Simulation summary

r²SCAN gives C migration by the interstitial mechanism in Pd2Si [P-62m] (at the highest saddle for diffusion in three dimensions, C next to 2 Si and 3 Pd) a shortest carbon-silicon distance of 1.93 angstrom, a shortest carbon-palladium distance of 2.04 angstrom, a distance from C to the nearest ideal Pd lattice site of 1.79 angstrom and a carbon hopping distance of 1.04 angstrom.